Computed values

1. tetragonal TaPd6Al [P4/mmm], uniaxial [001] strain of +2%, laterally clamped: hybrid DFT (HSE06) calculated E_gap 0.00 eV
2. tetragonal Li4OBr2 [I4/mmm], +1% biaxial strain parallel to (110): DFT (LDA) hole effective mass (harmonic mean over directions) 2.352 m_e
3. triclinic As2S7 [P-1]: SG4 (remark: doubtful: it includes the strain energy of another functional's geometry) heat of formation 0.12 eV/atom
4. rhombohedral BaSr2Sc4O9 [R-3m]: DFT (PBEsol) cell volume per atom 13.9 Å³ per atom
5. orthorhombic U2CoPtGe [Pmc21]: PET-OMat-S (machine-learned potential) isotropic shear modulus μ (Hill approximation) 37.70 GPa, VRH-averaged elastic modulus E 104.0 GPa, VRH Poisson's ratio 0.379, polycrystalline longitudinal elastic wave velocity v_l 3.634 km/s, transverse elastic wave velocity in the polycrystal 1.605 km/s, Debye characteristic temperature from elastic data 205.0 K
6. orthorhombic K4Li2AlGaP4 [I222], at p = 8 GPa: DFT (r2SCAN) hole effective mass (harmonic mean over directions) 0.867 m_e
7. PbInAlF6 [P312]: DFT (PBEsol) cell volume per atom 17.7 Å³ per atom
8. orthorhombic YZrNO2 [I212121], at p = 8 GPa: hybrid DFT (HSE06) cell parameter a 5.594 Å, b lattice parameter 5.690 Å, c 7.977 Å, ρ_calc 5.916 g/cc, average nearest-neighbour interatomic distance 2.116 Å, shortest N nearest-neighbour distance 2.038 Å
9. orthorhombic LuHfNi2Ga4 [Amm2]: DFT (PBEsol) cell volume per atom 15.3 Å³ per atom
10. MgPd2Ag [P4/mmm]: DFT (r2SCAN) heat of formation -0.44 eV/atom
11. rhombohedral CaIn2GeO6 [R3], R3-ordered, unlike-pair fraction 60%: MACE-MPA-0 (machine-learned potential) cell volume per atom 13.3 Å³ per atom
12. tetragonal Ti5FeZn4 [P4/mmm]: SevenNet-l3i5 (machine-learned potential) (remark: doubtful: it relaxed to a cell whose proportions differ from the given one's by over 8%) elastic modulus C44 62.94 GPa, VRH Poisson's ratio 0.368, polycrystalline longitudinal elastic wave velocity v_l 5.236 km/s, transverse elastic wave velocity in the polycrystal 2.394 km/s, Debye characteristic temperature from elastic data 324.7 K
13. rhombohedral TlRhS2 [R3m]: DFT (r2SCAN) cell volume per atom 20.4 Å³ per atom
14. PbHgSSe [Cm]: MACE-MPA-0 (machine-learned potential) cell volume per atom 28.6 Å³ per atom
15. rhombohedral PtIn2GeO6 [R3], +2.4% uniaxial deformation along [0001]: DFT (LDA) cell volume per atom 11.6 Å³ per atom
16. Y4Co3Zn [Pmm2], +1% biaxial strain in the (010) plane: MACE-MPA-0 (machine-learned potential) E_strain 0.775 meV per atom, average in-plane stress (σ_xx + σ_yy)/2 (tensile > 0) 0.596 GPa